NiPt3Al4 in R3 / r²SCAN / reflectance (λ = 450 nm) 50 % / reflectance (λ = 550 nm) 44 % / reflectance (λ = 633 nm) 49 % / reflectance (λ = 650 nm) 51 %
ZnAgPd$_3$ in C2/m / r²SCAN / reflectance (λ = 450 nm) 53 % / reflectance (λ = 550 nm) 59 % / reflectance (λ = 633 nm) 61 % / reflectance (λ = 650 nm) 62 %
WSc$_2$Si$_2$ in P4/mbm / r²SCAN / reflectance (λ = 450 nm) 49 % / reflectance (λ = 550 nm) 48 % / reflectance (λ = 633 nm) 47 % / reflectance (λ = 650 nm) 47 %
Ca5ScIn6 in Immm / r²SCAN / reflectance (λ = 450 nm) 60 % / reflectance (λ = 550 nm) 61 % / reflectance (λ = 633 nm) 61 % / reflectance (λ = 650 nm) 62 %
MoTiAs$_2$ in P$\bar{3}$m1 / r²SCAN / reflectance (λ = 450 nm) 47 % / reflectance (λ = 550 nm) 54 % / reflectance (λ = 633 nm) 56 % / reflectance (λ = 650 nm) 57 %
half-Heusler LiInGe in F-43m / r²SCAN / reflectance (λ = 450 nm) 47 % / reflectance (λ = 550 nm) 46 % / reflectance (λ = 633 nm) 47 % / reflectance (λ = 650 nm) 48 %
In$_3$Ni$_2$La$_2$ in C2/m / r²SCAN / reflectance (λ = 450 nm) 51 % / reflectance (λ = 550 nm) 55 % / reflectance (λ = 633 nm) 58 % / reflectance (λ = 650 nm) 58 %
GaRh$_2$Sc$_6$ in Immm / r²SCAN / reflectance (λ = 450 nm) 48 % / reflectance (λ = 550 nm) 53 % / reflectance (λ = 633 nm) 55 % / reflectance (λ = 650 nm) 55 %
TaScP in Pnma / r²SCAN / reflectance (λ = 450 nm) 46 % / reflectance (λ = 550 nm) 49 % / reflectance (λ = 633 nm) 54 % / reflectance (λ = 650 nm) 54 %
Cu$_2$LaGe$_2$ in I4/mmm / r²SCAN / reflectance (λ = 450 nm) 48 % / reflectance (λ = 550 nm) 47 % / reflectance (λ = 633 nm) 47 % / reflectance (λ = 650 nm) 48 %
TiHfSbAs in P$\bar{3}$m1 / r²SCAN / reflectance (λ = 450 nm) 48 % / reflectance (λ = 550 nm) 46 % / reflectance (λ = 633 nm) 49 % / reflectance (λ = 650 nm) 48 %
Sn$_6$InBa$_2$ in P$\bar{3}$m1 / r²SCAN / reflectance (λ = 450 nm) 59 % / reflectance (λ = 550 nm) 60 % / reflectance (λ = 633 nm) 59 % / reflectance (λ = 650 nm) 60 %